α-cristobalite SiO2(101) surface with 4.9 single silanol groups per nm², C atom (in C10H28GeO2SbSi2; bonded to 3 H and C; one of 2 alike) of the adsorbed product of the step O-Ge(OEt)3* + Sb(SiMe3)3 → O-Ge(OEt)2(Sb(SiMe3)2)* + SiMe3(OEt) (earlier: Ge(OEt)4 binds at O-H and loses OEt as EtOH), coverage 0.61 per nm²
functional: PBEsol ΔSCF on r2SCAN+rVV10 geometries
remark: its lab check passed, but had no case like this; the product may have lower forms; less sure, as electrons probably drifted into a level that the hole pulls down
C 1s core-level binding energy (CLBE, from the surface's pre-adsorption vacuum level, aligned to one measured peak): 290.32 eV